DFT results

When BaSr2LaRuZnO8 [Amm2] is calculated with r2SCAN (remark: doubtful: the cell and its end members may not have kept one structure), the energy of mixing from Sr3LaRuZnO8 and Ba3LaRuZnO8 in the Amm2 structure is 4.430 meV/atom.